First-principles data

formula  space group  case  method  remark  result
hydroxylated (0001) slab of hexagonal La2O3 bearing 10.0 OH per square nanometer of surface  -  reaction O-H* + AlCl3 → O-AlCl2* + HCl (first ligand exchange), periodic surface cell, 1.20 nm²  rev-vdW-DF2//r²SCAN+rVV10  r2SCAN+rVV10 missed its lab check on barriers; the saddle may be that of another motion  E_a (relative to an intermediate) 1.26 eV; relative energy of the transition state (zero = separated reactants) -2.59 eV; reverse barrier from an intermediate 1.03 eV; effective energy barrier including the desorption step (largest climb from any state to any later state) 1.62 eV
gas-phase negative ion formation via e⁻ + SiF2(OH)2 → SiF(OH)2 + F⁻  -  -  ωB97M-V//ωB97X-D3(BJ)  not checked against measurements  thermodynamic threshold (T = 0 K) 3.73 eV
CCH2CH2CCCH2CHC on O-precovered Ir(211) (3.7 O/nm²)  -  cell cross-section 1.09 nm^2  r²SCAN+rVV10//rev-vdW-DF2  the same calculation in rev-vdW-DF2 missed its lab check on clean surfaces; the layer rearranges into a higher form than its reference, and a lower one may exist  formation energy relative to CH4(g) and H2(g) 8.29 eV; change in adsorption energy relative to the clean surface (positive = weaker binding) 1.61 eV
Heusler LiNi2Sn  -  relaxed using the r2SCAN functional  LAK + Boltzmann transport with a constant mean free path  the same calculation in r2SCAN missed its lab check; the lattice has imaginary phonons at 295 K in one or more functionals  weak-field ordinary Hall coefficient at 295 K 0.117 ×10⁻¹⁰ m³/C
amorphous In-Ga-Zn oxide (In:Ga:Zn = 3:2:1)  -  In atom (bonded to 6 O at 2.10 to 2.30 Å), defect-free, quenched sample 2  HSE06 on r²SCAN geometries  such values missed their lab check, which had only other elements; a learned potential made the glass  ¹¹⁵In quadrupolar coupling constant C_Q 263 MHz
α-cristobalite SiO2(101) with 4.9 single silanols per nm²  -  reaction Al-O-H* + Hf(NMe2)4 → Al-O-Hf(NMe2)3* + HNMe2 (next cycle's ligand exchange; following O-H* + AlMe3 → O-AlMe2* + CH4 and then O-AlMe2* + H2O → O-AlMe(OH)* + CH4 and then O-AlMe(OH)* + H2O → O-Al(OH)2* + CH4; the grafted Al is bonded to one O and one OH of the surface), 1.63 nm² cell  transition-state theory on r²SCAN+rVV10  this method missed its lab check on barriers; a barrierless path may exist; a higher saddle may lie on the way; a lower path may exist; other bonds change too; the products lie above the transition state  log10 k (s⁻¹) for barrier crossing from the adsorbed state, 100 °C 5.2; log10 k (s⁻¹) for barrier crossing from the adsorbed state, 200 °C 6.8; log10 k (s⁻¹) for barrier crossing from the adsorbed state, 300 °C 7.9; log10 k (s⁻¹) for barrier crossing from the adsorbed state, 400 °C 8.7
the first transition state in the aqueous cleavage of the Si-Si bond of Si(SiH3)2(OH)-SiH3 (a cluster model of silicon) by water  -  6 further explicit waters, in pure water, associative path; at this point: Si-O forms and 2 H transfers  ωB97M-V/SMD//B3LYP-D4  -  Wiberg bond index (WBI) for the Si-Si bond to the departing group 0.46; net atomic charge of the silicon centre from intrinsic atomic orbitals 0.87 e; net atomic charge of the leaving Si from IAO population analysis -0.06 e; Wiberg bond index of the forming Si–O bond 0.58
the gas-phase reaction Ta(NEt)(NEtMe)3 → Ta(NEt)(NEtMe)2 + NEtMe  -  -  ωB97M-V//PBE0-D3(BJ)  not checked against measurements  enthalpy of bond dissociation at 298 K 379.3 kJ mol⁻¹; Gibbs free energy of reaction at 298 K and 1 bar 315 kJ mol⁻¹; Gibbs free energy of reaction at 500 K and 1 bar 270 kJ mol⁻¹; Gibbs free energy of reaction at 700 K and 1 bar 226 kJ mol⁻¹
hydroxylated α-Al2O3(0001), with 15.3 bridging OH per nm²  -  ordered monolayer of the silanetriol C4H12O3Si (O-H* + R-Si(OH)3 → O-Si(OH)2R* + H2O, R = butyl), 5.11 molecules per nm², 1 per cell  rev-vdW-DF2  not checked against measurements; the silanes aren't cross-linked  per-molecule reaction energy ΔE_r (from the uncoated surface and gaseous reactant, ΔE_r < 0 favorable) -0.26 eV; area-normalized reaction energy with respect to the uncoated substrate and the vapor (negative values favorable) -1.3 eV/nm²
one Ar atom on unsupported defective graphene (single C vacancy)  -  -  HSE06-D3(BJ) on r²SCAN+rVV10 geometries  r2SCAN+rVV10 missed its lab check on the few such cases measured  energy of the physisorbed state relative to the separated adsorbate and surface -0.098 eV
molybdenum phosphide  P-6m2  freestanding 0.8-nm-thick (0001)-oriented thin film, 5 atomic layers, Mo-terminated on both sides, ordered F adlayer of 5.5 atoms/nm² on the top surface, T = 300 K, transport along [1-100]  PBEsol + non-self-consistent spin-orbit coupling on rescaled r²SCAN geometries  not checked against measurements  width-normalized ballistic conductance 7.42 G₀/nm; Sharvin conductance per unit area 0.728 ×10¹⁵ S/m²; ballistic G/A as a fraction of the bulk value 1.18; σ/σ_bulk (same constant τ) 0.510
gas-phase dissociative ionization e⁻ + ScMe2(OH) → ScMe(OH) + CH3⁺ + 2 e⁻  -  -  B2GP-PLYP-D3(BJ)//ωB97X-D3(BJ)  not checked against measurements  thermodynamic threshold (T = 0 K) 12.67 eV
combined attack of HF and H3O⁺ on a Si(NH2)3-N(CH3)SiH3 cluster representing SiCN with Si–N bond rupture in aqueous medium  -  associative reaction path, 1 M etchant as a preformed complex, 3 added explicit waters  PBE0-D3(BJ)/SMD//B3LYP-D4  this method missed its lab check  relative free energy ΔG of the adduct INT3 at 25 °C with the separated reactants as reference -145.9 kJ mol⁻¹; relative Gibbs energy of intermediate 4 (adduct, 25 °C, separated reactants taken as zero) -116.5 kJ mol⁻¹; Gibbs free energy of TS5 (H transfer) relative to the separated reactants at 25 °C -115.4 kJ mol⁻¹; relative free energy ΔG of the adduct IM5 at 25 °C (separated reactants taken as zero) -120.0 kJ mol⁻¹; Gibbs energy ΔG of transition state 6 (silicon–nitrogen bond cleavage) at 25 °C referenced to the reactants at infinite separation -102.7 kJ mol⁻¹; free energy of the product complex with respect to the isolated reactants at 25 °C -196.1 kJ mol⁻¹
bare (100)-oriented germanium surface with asymmetric dimers in a primitive (2×2) pattern  -  Si atom (in H2ISi; bonded to 2 H and I, and to Ge of the surface) of reacted SiH2I2 (split into H2ISi (on Ge) and I (on Ge)), adsorption density 0.78 nm⁻²  PBEsol ΔSCF on r²SCAN+rVV10 geometries  its lab check passed, but had no case like this; other products may be lower; less sure, as electrons probably drifted into a level that the hole pulls down  Si 2p3/2 binding energy (referenced to the vacuum level of the adsorbate-free surface, calibrated to one measured line) 105.51 eV
La3GaBr3  Pm-3m  relaxed using the r2SCAN functional  DFT (PBEsol)  without dispersion, so weakly bound layers or chains may lie too far apart  Fermi velocity averaged over the Fermi surface 5.07 ×10⁵ m/s
gaseous Al(O2CH)3  -  name: tris(formato)aluminium  ωB97X-D3(BJ)  -  ZPE correction 2.058 eV
the reaction CH2NCH2* → CH2NCH* + H* on Mo/N-terminated β-Mo2N(001)  -  -  harmonic transition-state theory on rev-vdW-DF2  this method missed its lab check on barriers; the program warned about an electronic state  log10(k_f/s⁻¹) at 200 °C 9.3; log10(k_f/s⁻¹) at 300 °C 10.0; log10(k_f/s⁻¹) at 400 °C 10.5; base-10 logarithm of the per-site reverse rate constant in s⁻¹ at 300 °C and unit coverages 7.0
wurtzite ZnO(0001) film sandwiched between two Pd(111) electrodes under short-circuit boundary conditions  -  8-cation-layer film, fcc Pd electrodes strained to the film's lattice, monodomain, sharp interfaces  LDA on r²SCAN+rVV10 geometries  not checked against measurements; sensitive to spin; a band edge is near the Fermi level in r2SCAN+rVV10, so carriers may spill into the film  out-of-plane electric field E_film (negative if opposed to the polarization P) 0.9 MV/cm
rutile stannic oxide  P4_2/mnm  S_O, charge 0, atom: Sn with 5 O at 1.94 to 2.12 Å and 1 S at 2.31 Å, 2.3 Å from the defect  DFT (r2SCAN)  -  QTAIM atomic charge of Sn in the ground state 2.46 e; change in Sn Bader charge relative to the perfect crystal -0.12 e
wurtzite-type GaN with lutetium substituted on 16.7% of the cation sites  -  (0001) film with ε_xx = ε_yy = +3% in the film plane, one Ga40Lu8N48 SQS supercell, all dipoles reversed together via the layered hexagonal structure  HSE06 on r²SCAN+rVV10 geometries  not checked against measurements  ΔE_sw (switching barrier) 332.5 meV per formula unit
baddeleyite-type hafnia  -  N_i, total magnetization (μB): 0 for q = -1, 1 for q = -2  DD-r²SCAN  one charge is never the lowest (negative U)  generalised configuration coordinate offset ΔQ between the -1 and -2 charge states 6.27 amu^½ Å; maximum displacement of any atom between the q = -1 and q = -2 geometries 0.76 Å
interstitial O in amorphous InGaZnO4  -  at a site where it rests at charge 0 as a peroxide ion, with O bonded to In at 2.16 Å, In at 2.40 Å, and O bonded to Ga at 1.86 Å, In at 2.24 Å  DD-PBE0  a learned potential made the glass; not checked against measurements, and a related check on crystals missed; one site in one model  (0/−2) thermodynamic transition level below the conduction band edge 1.68 eV; (0/−2) thermodynamic transition level above the valence band edge 1.65 eV
dissociation of adsorbed HCOOH into adsorbed CHOH and O on O-precovered Mo(110) (10.7 O atoms per nm²)  -  cell cross-section 1.12 nm^2  harmonic transition-state theory on optB88-vdW//rev-vdW-DF2  the same calculation in rev-vdW-DF2 missed its lab check on clean surfaces' barriers; the layer rearranges into a lower form than its reference; the layer has a lower arrangement that the search missed; the barrier may be far too high, as the path may not begin at the reactant's lowest pose; counts from the reactant's rearranged layer; the top may be too high, as its layer is in a higher form than the reactant's  log10(k_f/s⁻¹) at 200 °C 0.4; log10(k_f/s⁻¹) at 300 °C 2.5; log10(k_f/s⁻¹) at 400 °C 4.0
m-zirconium dioxide  -  V_O-mediated N_O diffusion, path: the lowest for long-range travel within one plane, charge +1  DFT (PBEsol)  a rival form or path lies close; not checked against measurements  volume of migration, defined as +∂E_m/∂p -3.0 Å³; slope of migration energy vs. tensile biaxial strain in the (001) plane -28 meV/%; dE_m/dε (uniaxial stress ∥ [100], tensile ε > 0) 0 meV/%
dissociative ionization of gaseous TeOBr into TeO + Br⁺ + 2 e⁻ by electron impact  -  -  r²SCAN-D4//ωB97X-D3(BJ)  not checked against measurements  thermodynamic threshold (T = 0 K) 13.98 eV
c-indium(III) oxide  -  H_i, q = +1  DFT (r2SCAN)  such values missed their lab check  initial-state O 1s BE shift vs. pristine bulk (one atom at 3.6 Å from the defect center, lower-valued of 2 distinct environments there) 0.39 eV; initial-state O 1s core-level binding energy shift relative to the pristine crystal for an atom 3.6 Å from the defect center (higher value of 2 inequivalent site types at that distance) 0.65 eV; average change in oxygen 1s binding energy from its perfect-crystal value for 2 atoms 3.8 Å from the defect center (initial-state approximation) 0.57 eV
ISF in InP0.75As0.25 (zinc blende, random alloy, (111) fault plane)  -  in the absence of segregation  PBEsol on r²SCAN geometries  the same calculation in r2SCAN missed its lab check  areal fault energy 21.1 mJ/m²
reaction IrCl3(OH)(g) → IrCl2(OH)(g) + Cl(g)  -  -  ωB97M-V//ωB97X-D3(BJ)  not checked against measurements; a ground state's spin is unsure  BDE at 0 K 2.25 eV
InAs  F-43m  Be on In's site at the intrinsic stacking fault on (111), charge -1  PBEsol on rescaled r²SCAN geometries (VASP)  not checked against measurements; uncertain by about 0.005 eV from the potential step across the fault  dopant segregation energy at the site closest to the fault plane, taken from the side of the polar fault with the lower dopant energy, negative values meaning segregation is favored 0.049 eV; dopant segregation energy at the most favorable site near the fault, taken from the side of the polar fault with the lower dopant energy, negative values meaning segregation is favored 0.025 eV
Si(111), with one H on each top Si atom  -  etch step (*Si)SiF3 + HF(g) + H2O(g) → *SiH + H2O(g) + SiF4(g) (HF breaking the last Si-Si back bond, with H2O as the proton's relay; once the site has reacted with 2 HF), 1.15 nm² cell  r²SCAN+rVV10  the product probably lies well above its usual form  ΔZPE of reaction (separated reactants → separated products) 0.03 eV
vitreous Ta2O5  -  reaction Ta-O + H2O → Ta-OH + H-O of one molecule with one Ta-O bond, scission of a representative 1.81 Å bond, with 5 O around the attacked tantalum and 2 Ta subtending 141° at the leaving oxygen  r²SCAN on r²SCAN+rVV10 geometries  not checked against measurements; a learned potential made the glass; other bonds change too; the search is unsure in glasses with a metal  insertion energy of the intact molecule from the gas phase to a site beside the bond in the empty glass -0.06 eV
TiAlN2  I41/amd  H trapped at a vacancy of Ti, H next to 1 N, one Al atom moved from its own site to a site of Ti  DFT (r2SCAN)  -  Bader charge on H 0.48 e; hydrogen atomic volume V from Bader partitioning 2.2 Å³